Ag3SnP7(010) surface in P21/m, no. 11, terminated by AgSnP over Ag, from the bulk band edges
functional: DFT (r2SCAN)
electron affinity (EA): 3.82 eV

FeAuF6(11-20) surface in R-3, no. 148, terminated by F over F and F, from the bulk band edges
functional: r2SCAN+U
electron affinity (EA): 7.66 eV

Mg2ZrO4 in C2/m, (20-1) surface, ending in O over Mg, from the bulk band edges
functional: hybrid DFT (HSE06)
electron affinity (EA): 1.11 eV

BiZrO4(010) surface in P-1, no. 2, terminated by half a layer of O over half a layer of O and Bi, from the bulk band edges
functional: DFT (r2SCAN)
electron affinity (EA): 4.31 eV

Ba8Bi4OF2 in I4/mmm, (101) surface, ending in Ba over Bi, Ba and F, from the bulk band edges
functional: hybrid DFT (HSE06)
electron affinity (EA): 1.64 eV

Er(OH)2Cl(001) surface in P21/m, no. 11, terminated by Cl over H, from the bulk band edges
functional: r2SCAN+rVV10
remark: 4f levels left out
electron affinity (EA): 2.45 eV

C22H18CuLu2N2O18(01-1) surface in P-1, no. 2, terminated by H (out of CH) over 3 H (out of CH4), C, CH (out of CH4), C (out of CH) and H, from the bulk band edges
functional: hybrid DFT (HSE06)
electron affinity (EA): 2.31 eV

Sr3Al2N4(101) surface in Pnna, no. 52, terminated by Sr over Sr and N, from the bulk band edges
functional: DFT (r2SCAN)
electron affinity (EA): -0.25 eV

AlVSbO6 in P42nm, (100) surface, ending in 3 O over AlVSb, from the bulk band edges
functional: r2SCAN+U
electron affinity (EA): 6.00 eV

Zn2Ti3O8 in C2/m, (111) surface, ending in O over O and Ti, from the bulk band edges
functional: hybrid DFT (HSE06)
electron affinity (EA): 4.18 eV

sillimanite (Al2SiO5), (001) surface plane, terminated by AlSiO2 over 2 O, from the bulk band edges
functional: DFT (r2SCAN)
electron affinity (EA): 2.89 eV

Ag2MgF8 in P21/c, (011) surface, ending in F over F (out of AgF), Ag (out of AgF), F and F, from the bulk band edges
functional: hybrid DFT (HSE06)
electron affinity (EA): 7.93 eV

rock-salt CaS in Fm-3m, (210) surface, ending in CaS over CaS, from the bulk band edges
functional: DFT (r2SCAN)
electron affinity (EA): 2.31 eV

BaCuV2O7(100) surface in Pnma, no. 62, terminated by O over O and V, from the bulk band edges
functional: DFT (r2SCAN)
electron affinity (EA): 6.91 eV

SrMgO2(100) surface in Pnma, no. 62, terminated by Mg (out of SrMg) over half a layer of O, Sr (out of SrMg), O, O, SrMg, 2 O, SrMg and O, from the bulk band edges
functional: hybrid DFT (HSE06)
electron affinity (EA): -0.70 eV

BaB2S4 in Cc, (010) surface, ending in S over Ba, from the bulk band edges
functional: DFT (r2SCAN)
electron affinity (EA): 2.73 eV